r²SCAN + Kubo-Greenwood on PBEsol geometries run on hafnium mononitride [Fm-3m, cubic], oxygen atoms randomly occupying nitrogen lattice sites, concentration 12% on the nitrogen sublattice, 5.8 per 100 sites overall, frozen ions, orientationally averaged (remark: not checked against measurements) finished: residual resistivity = 13.8 μΩ cm, residual resistivity per defect concentration = 2.4 μΩ cm per % of sites
r²SCAN + Kubo-Greenwood on PBEsol geometries run on amorphous-phase Zr4Al3, static configuration from a melt quench (remark: this method missed its lab check on glasses; a learned potential made the glass) finished: residual resistivity = 190 μΩ cm
PBEsol + Kubo-Greenwood run on zirconium disilicide [Cmcm, orthorhombic], randomly distributed Si vacancies, concentration 18% on the silicon sublattice, 11.8 per 100 sites overall, frozen ions, orientationally averaged (remark: not checked against measurements) finished: residual resistivity = 208 μΩ cm, residual resistivity per defect concentration = 18 μΩ cm per % of sites
r²SCAN + Kubo-Greenwood on PBEsol geometries run on amorphous-phase Ru2Si, static configuration from a melt quench (remark: this method missed its lab check on glasses; a learned potential made the glass) finished: residual resistivity = 181 μΩ cm
PBEsol + Kubo-Greenwood run on molybdenum disilicide [I4/mmm, tetragonal], phosphorus atoms randomly occupying silicon lattice sites, concentration 5% on the silicon sublattice, 3.2 per 100 sites overall, frozen ions, orientationally averaged (remark: not checked against measurements; over 15% unsure, as the sampled cells differ; the extrapolation to zero broadening is over 20% unsure; the cells have too few levels near the Fermi level for a sure extrapolation; unreliable and perhaps mostly an artifact, as the method gives even the perfect crystal a sizable resistivity; the host has few or slow carriers, so it may be off severalfold) finished: residual resistivity = 12.2 μΩ cm, residual resistivity per defect concentration = 3.8 μΩ cm per % of sites
PBEsol + Kubo-Greenwood run on tungsten [Im-3m, cubic], random distribution of interstitial oxygen, defect-to-lattice-site ratio 3.0:100, frozen ions, orientationally averaged (remark: not checked against measurements; spin-orbit coupling, which is left out, would probably raise it) finished: residual resistivity = 22.7 μΩ cm, residual resistivity per defect concentration = 7.6 μΩ cm per % of sites
r²SCAN + Kubo-Greenwood on PBEsol geometries run on copper [Fm-3m, cubic], random distribution of interstitial hydrogen, defect-to-lattice-site ratio 5.8:100, frozen ions, orientationally averaged (remark: not checked against measurements) finished: residual resistivity = 7.1 μΩ cm, residual resistivity per defect concentration = 1.2 μΩ cm per % of sites
PBEsol + Kubo-Greenwood run on rhodium aluminide [Pm-3m, cubic], anti-site disordering, chemical long-range order 0.75 on a scale from 0 for random to 1 for ordered, stationary atoms, mean over directions (remark: not checked against measurements) finished: residual resistivity = 180 μΩ cm
PBEsol + Kubo-Greenwood run on ScSi [Cmcm], randomly placed Sc vacancies, 6.2 per 100 lattice sites, or 12% of the Sc sites, atoms at rest, averaged over directions (remark: not checked against measurements) finished: residual resistivity = 140 μΩ cm, residual resistivity per defect concentration = 22 μΩ cm per % of sites
LDA + Kubo-Greenwood on PBEsol geometries run on amorphous-phase Ru80B20, static configuration from a melt quench (remark: the same calculation in r2SCAN missed its lab check on glasses; a learned potential made the glass) finished: residual resistivity = 100 μΩ cm
PBEsol + Kubo-Greenwood run on rhodium silicide [Pnma, orthorhombic], randomly distributed Si vacancies, concentration 6% on the silicon sublattice, 3.0 per 100 sites overall, frozen ions, orientationally averaged (remark: not checked against measurements; may be somewhat high, as the method gives the perfect crystal a resistivity too; the host has few or slow carriers, so it may be off severalfold) finished: residual resistivity = 155 μΩ cm, residual resistivity per defect concentration = 52 μΩ cm per % of sites
r²SCAN + Kubo-Greenwood on PBEsol geometries run on cobalt disilicide [Fm-3m, cubic], random distribution of interstitial oxygen, defect-to-lattice-site ratio 5.8:100, frozen ions, orientationally averaged (remark: not checked against measurements; not fully relaxed) finished: residual resistivity = 59.1 μΩ cm, residual resistivity per defect concentration = 10 μΩ cm per % of sites
PBEsol + Kubo-Greenwood run on copper dialuminide [I4/mcm, tetragonal], random distribution of interstitial hydrogen, defect-to-lattice-site ratio 11.9:100, frozen ions, orientationally averaged (remark: not checked against measurements) finished: residual resistivity = 20.3 μΩ cm, residual resistivity per defect concentration = 1.7 μΩ cm per % of sites
LDA + Kubo-Greenwood on PBEsol geometries run on ditungsten nitride [I41/amd, tetragonal], randomly distributed N vacancies, concentration 36% on the nitrogen sublattice, 12.0 per 100 sites overall, frozen ions, orientationally averaged (remark: not checked against measurements) finished: residual resistivity = 89.5 μΩ cm, residual resistivity per defect concentration = 7.5 μΩ cm per % of sites
PBEsol + Kubo-Greenwood run on platinum silicide [Pnma, orthorhombic], silicon atoms randomly occupying platinum lattice sites, concentration 12% on the platinum sublattice, 6.0 per 100 sites overall, frozen ions, orientationally averaged (remark: not checked against measurements; the perfect host distorts too; part may come from the host's own distortion; many defects may have changed form on relaxing) finished: residual resistivity = 156 μΩ cm, residual resistivity per defect concentration = 26 μΩ cm per % of sites
LDA + Kubo-Greenwood on PBEsol geometries run on ruthenium aluminide [Pm-3m, cubic], sulfur atoms randomly occupying aluminum lattice sites, concentration 12% on the aluminum sublattice, 6.1 per 100 sites overall, frozen ions, orientationally averaged (remark: not checked against measurements) finished: residual resistivity = 22.4 μΩ cm, residual resistivity per defect concentration = 3.7 μΩ cm per % of sites
LDA + Kubo-Greenwood on PBEsol geometries run on scandium trialuminide [Pm-3m, cubic], random distribution of interstitial oxygen, defect-to-lattice-site ratio 12.0:100, frozen ions, orientationally averaged (remark: not checked against measurements) finished: residual resistivity = 152 μΩ cm, residual resistivity per defect concentration = 13 μΩ cm per % of sites
r²SCAN + Kubo-Greenwood on PBEsol geometries run on amorphous-phase Ti20Si80, static configuration from a melt quench (remark: this method missed its lab check on glasses; such Si-rich glasses come out far too low; a learned potential made the glass) finished: residual resistivity = 146 μΩ cm
r²SCAN + Kubo-Greenwood on PBEsol geometries run on amorphous-phase HfSi2, static configuration from a melt quench (remark: this method missed its lab check on glasses; such Si-rich glasses come out far too low; a learned potential made the glass) finished: residual resistivity = 163 μΩ cm
r²SCAN + Kubo-Greenwood on PBEsol geometries run on Mo3Al [Pm-3n, cubic], anti-site disordering, chemical long-range order 0.00 on a scale from 0 for random to 1 for ordered, stationary atoms, mean over directions (remark: not checked against measurements) finished: residual resistivity = 109 μΩ cm
r²SCAN + Kubo-Greenwood on PBEsol geometries run on amorphous Sc80Al20, melt-quenched, atoms at rest (remark: this method missed its lab check on glasses; a learned potential made the glass) finished: residual resistivity = 233 μΩ cm
PBEsol + Kubo-Greenwood run on TiSi2 [Fddd], randomly placed interstitial N atoms, 2.9 per 100 lattice sites, atoms at rest, averaged over directions (remark: not checked against measurements) finished: residual resistivity = 44.7 μΩ cm, residual resistivity per defect concentration = 16 μΩ cm per % of sites
r²SCAN + Kubo-Greenwood on PBEsol geometries run on dimolybdenum nitride [I41/amd, tetragonal], aluminum atoms randomly occupying molybdenum lattice sites, concentration 9% on the molybdenum sublattice, 6.2 per 100 sites overall, frozen ions, orientationally averaged (remark: not checked against measurements; the perfect host distorts too; even the perfect host changes shape in PBEsol, so it may not keep this structure) finished: residual resistivity = 103 μΩ cm, residual resistivity per defect concentration = 16 μΩ cm per % of sites
r²SCAN + Kubo-Greenwood on PBEsol geometries run on CuAl [C2/m, monoclinic], randomly distributed Cu vacancies, concentration 6% on the copper sublattice, 3.0 per 100 sites overall, frozen ions, orientationally averaged (remark: not checked against measurements) finished: residual resistivity = 8.2 μΩ cm, residual resistivity per defect concentration = 2.7 μΩ cm per % of sites